triclinic Rb2AgAsS4 (P-1) by r2SCAN + spin-orbit coupling → spin splitting of the valence band 0.00 meV, coefficient α of the SOC-induced valence-band spin splitting 0.00 eV Å, conduction band spin-splitting energy 0.00 meV, spin-splitting strength α in the conduction band 0.00 eV Å
hexagonal Ta6O13(TeO3)2 (P63/m) by r2SCAN + spin-orbit coupling → spin splitting of the valence band 0.00 meV, coefficient α of the SOC-induced valence-band spin splitting 0.00 eV Å, conduction band spin-splitting energy 0.00 meV, spin-splitting strength α in the conduction band 0.00 eV Å
tetragonal RbK2AsO4 (I-42m) by r2SCAN + spin-orbit coupling → spin splitting of the valence band 0.00 meV, conduction band spin-splitting energy 0.00 meV
pentahydroborite (CaB2O(OH)6·2H2O) by r2SCAN + spin-orbit coupling → spin splitting of the valence band 0.00 meV, coefficient α of the SOC-induced valence-band spin splitting 0.00 eV Å, conduction band spin-splitting energy 0.00 meV, spin-splitting strength α in the conduction band 0.00 eV Å
Cs2AuVS4 (Fddd) by r2SCAN + spin-orbit coupling → spin splitting of the valence band 0.00 meV, coefficient α of the SOC-induced valence-band spin splitting 0.00 eV Å, conduction band spin-splitting energy 0.00 meV, spin-splitting strength α in the conduction band 0.00 eV Å
orthorhombic HgAlF5 (Immm) by r2SCAN + spin-orbit coupling → spin splitting of the valence band 0.00 meV, coefficient α of the SOC-induced valence-band spin splitting 0.00 eV Å, conduction band spin-splitting energy 0.00 meV, spin-splitting strength α in the conduction band 0.00 eV Å
Ba2HfTe2S2 (I4/mmm) by r2SCAN + spin-orbit coupling → spin splitting of the valence band 0.00 meV, coefficient α of the SOC-induced valence-band spin splitting 0.00 eV Å, conduction band spin-splitting energy 0.00 meV, spin-splitting strength α in the conduction band 0.00 eV Å
rhombohedral tin disulfide (SnS2) (R-3m) by r2SCAN + spin-orbit coupling → spin splitting of the valence band 0.00 meV, coefficient α of the SOC-induced valence-band spin splitting 0.00 eV Å, conduction band spin-splitting energy 0.00 meV, spin-splitting strength α in the conduction band 0.00 eV Å
monoclinic HgAl4O7 (C2/c) by r2SCAN + spin-orbit coupling → spin splitting of the valence band 0.00 meV, coefficient α of the SOC-induced valence-band spin splitting 0.00 eV Å, conduction band spin-splitting energy 0.00 meV, spin-splitting strength α in the conduction band 0.00 eV Å
RaNiO2 (Cmcm) by r2SCAN + spin-orbit coupling → spin splitting of the valence band 0.00 meV, coefficient α of the SOC-induced valence-band spin splitting 0.00 eV Å, conduction band spin-splitting energy 0.00 meV, spin-splitting strength α in the conduction band 0.00 eV Å
monoclinic C7H7ClO2S (P21/c) by r2SCAN + spin-orbit coupling → spin splitting of the valence band 0.00 meV, coefficient α of the SOC-induced valence-band spin splitting 0.00 eV Å, conduction band spin-splitting energy 0.00 meV, spin-splitting strength α in the conduction band 0.00 eV Å
cubic NaBa4Re3O12 (Im-3m) by r2SCAN + spin-orbit coupling → spin splitting of the valence band 0.00 meV, coefficient α of the SOC-induced valence-band spin splitting 0.00 eV Å, conduction band spin-splitting energy 0.00 meV, spin-splitting strength α in the conduction band 0.00 eV Å
CTA (CsTiO(AsO4)) by r2SCAN + spin-orbit coupling → spin splitting of the valence band 0.00 meV, conduction band spin-splitting energy 0.00 meV
monoclinic NaTlAc2Te4 (P2/m) by r2SCAN + spin-orbit coupling → spin splitting of the valence band 0.00 meV, coefficient α of the SOC-induced valence-band spin splitting 0.00 eV Å, conduction band spin-splitting energy 0.00 meV, spin-splitting strength α in the conduction band 0.00 eV Å
trigonal KAu3S2 (P-3m1) by r2SCAN + spin-orbit coupling → spin splitting of the valence band 0.00 meV, coefficient α of the SOC-induced valence-band spin splitting 0.00 eV Å, conduction band spin-splitting energy 0.00 meV, spin-splitting strength α in the conduction band 0.00 eV Å
tetragonal Cs3PaTe8 (I-42m) by r2SCAN + spin-orbit coupling → spin splitting of the valence band 0.00 meV, coefficient α of the SOC-induced valence-band spin splitting 0.09 eV Å, conduction band spin-splitting energy 25 meV, spin-splitting strength α in the conduction band 0.15 eV Å
orthorhombic CdPa2O6 (Immm) by r2SCAN + spin-orbit coupling → spin splitting of the valence band 0.00 meV, coefficient α of the SOC-induced valence-band spin splitting 0.00 eV Å, conduction band spin-splitting energy 0.00 meV, spin-splitting strength α in the conduction band 0.00 eV Å
triclinic C10H5ClF2N2OS (P-1) by r2SCAN + spin-orbit coupling → spin splitting of the valence band 0.00 meV, coefficient α of the SOC-induced valence-band spin splitting 0.00 eV Å, conduction band spin-splitting energy 0.00 meV, spin-splitting strength α in the conduction band 0.00 eV Å
CH5N7O3 (C2/c) by r2SCAN + spin-orbit coupling → spin splitting of the valence band 0.00 meV, coefficient α of the SOC-induced valence-band spin splitting 0.00 eV Å, conduction band spin-splitting energy 0.00 meV, spin-splitting strength α in the conduction band 0.00 eV Å
monoclinic Rb2Te5 (C2/m) by r2SCAN + spin-orbit coupling → spin splitting of the valence band 0.00 meV, coefficient α of the SOC-induced valence-band spin splitting 0.00 eV Å, conduction band spin-splitting energy 0.00 meV, spin-splitting strength α in the conduction band 0.00 eV Å
tetragonal KI2 (I4/mmm) by r2SCAN + spin-orbit coupling → spin splitting of the valence band 0.00 meV, coefficient α of the SOC-induced valence-band spin splitting 0.00 eV Å, conduction band spin-splitting energy 0.00 meV, spin-splitting strength α in the conduction band 0.00 eV Å
trigonal RbSrSbCl6 (P312) by r2SCAN + spin-orbit coupling → spin splitting of the valence band 0.00 meV, conduction band spin-splitting energy 220 meV
trigonal BaScHO2 (P3221) by r2SCAN + spin-orbit coupling → spin splitting of the valence band 0.00 meV, conduction band spin-splitting energy 0.00 meV
triclinic C13H13F3N2O4S (P-1) by r2SCAN + spin-orbit coupling → spin splitting of the valence band 0.00 meV, coefficient α of the SOC-induced valence-band spin splitting 0.00 eV Å, conduction band spin-splitting energy 0.00 meV, spin-splitting strength α in the conduction band 0.00 eV Å
C14H24N6O12S2Zn (P-1) by r2SCAN + spin-orbit coupling → spin splitting of the valence band 0.00 meV, coefficient α of the SOC-induced valence-band spin splitting 0.00 eV Å, conduction band spin-splitting energy 0.00 meV, spin-splitting strength α in the conduction band 0.00 eV Å
monoclinic K3Y2SbTe6 (C2/m) by r2SCAN + spin-orbit coupling → spin splitting of the valence band 0.00 meV, coefficient α of the SOC-induced valence-band spin splitting 0.00 eV Å, conduction band spin-splitting energy 0.00 meV, spin-splitting strength α in the conduction band 0.00 eV Å
monoclinic C9H10O4 (P21) by r2SCAN + spin-orbit coupling → spin splitting of the valence band 0.00 meV, conduction band spin-splitting energy 0.00 meV
monoclinic Ba2Sr(BO3)2 (C2/m) by r2SCAN + spin-orbit coupling → spin splitting of the valence band 0.00 meV, coefficient α of the SOC-induced valence-band spin splitting 0.00 eV Å, conduction band spin-splitting energy 0.00 meV, spin-splitting strength α in the conduction band 0.00 eV Å
Ba3ThZr2O9 (P-3m1) by r2SCAN + spin-orbit coupling → spin splitting of the valence band 0.00 meV, coefficient α of the SOC-induced valence-band spin splitting 0.00 eV Å, conduction band spin-splitting energy 0.00 meV, spin-splitting strength α in the conduction band 0.00 eV Å
CsKCaF4 (I4mm) by r2SCAN + spin-orbit coupling → spin splitting of the valence band 28 meV, conduction band spin-splitting energy 0.00 meV
trigonal YMg2MnH8 (P-3m1) by r2SCAN + spin-orbit coupling → spin splitting of the valence band 0.00 meV, coefficient α of the SOC-induced valence-band spin splitting 0.00 eV Å, conduction band spin-splitting energy 0.00 meV, spin-splitting strength α in the conduction band 0.00 eV Å
rhombohedral LaGaPo2 (R-3m) by r2SCAN + spin-orbit coupling → spin splitting of the valence band 0.00 meV, coefficient α of the SOC-induced valence-band spin splitting 0.00 eV Å, conduction band spin-splitting energy 0.00 meV, spin-splitting strength α in the conduction band 0.00 eV Å